DFT results

1. Na2CdGeO4 (Pc): r²SCAN ρ 4.21 g cm⁻³, formation energy with respect to competing phases 0 meV atom⁻¹, cohesion energy 4.08 eV per atom
2. Cs2LiGdI6 (P63mc): GGA-PBE ρ 4.35 g cm⁻³, formation energy with respect to competing phases 4 meV atom⁻¹, cohesion energy 2.93 eV per atom
3. Zn7Mn2O9 (Cm): r2SCAN+U maximum local moment m_max 3.99 μ_B, spontaneous magnetization 0.00 T, energy advantage of parallel spin alignment over the best alternative arrangement -88 meV per magnetic atom
4. LiNi3Si2O8 (R-3m): r2SCAN+U net magnetization 0.36 Bohr magnetons per atom
5. zinc bromide (P63mc): HSE calculated smallest direct gap 4.61 eV
6. NaMg3AlS5 (P1): r2SCAN+rVV10 calculated energy gap 2.74 eV
7. Sr5Al9 (R-3m): r²SCAN ρ 3.20 g cm⁻³, formation energy with respect to competing phases 0 meV atom⁻¹, cohesion energy 3.25 eV per atom, density of states at the Fermi energy 0.41 per eV per atom
8. CoMn(BO3)2 (R-3): r2SCAN+U maximum local moment m_max 2.65 μ_B, spontaneous magnetization 0.00 T, energy advantage of parallel spin alignment over the best alternative arrangement -11 meV per magnetic atom